Computed values

At the r²SCAN level, CaMnSe2 [I4_1/amd] (remark: doubtful) shows a hole effective mass mh* harmonically averaged over directions of 0.571 m_e.
At the DFT-LDA level, NaBrF [I4/mmm] (under 4.5 GPa pressure) shows a hole effective mass mh* harmonically averaged over directions of 0.857 m_e.
At the PBE+U level, Mg2TiGeO6 [R3] shows a hole effective mass mh* harmonically averaged over directions of 1.540 m_e.
At the GGA-PBE level, Mg3Zn2O5 [R-3m] (under 4 GPa pressure) shows a hole effective mass mh* harmonically averaged over directions of 1.190 m_e.